delafossite CuEuO<sub>2</sub> by PBE => D(E) averaged from about 0.2 eV below to about 0.2 eV above E<sub>F</sub> 1.084 states/eV per atom, ⟨v<sub>F</sub>⟩ 0.985 10⁵ m/s, spin polarization near the Fermi level 100 %, largest atomic spin magnetic moment 6.114 μ_B
L12 Rh<sub>3</sub>Hf by rev-vdW-DF2 => computed band-gap energy 0.0 eV [experimental value: band gap 0 eV (Cu3Au type, a metal, no gap)]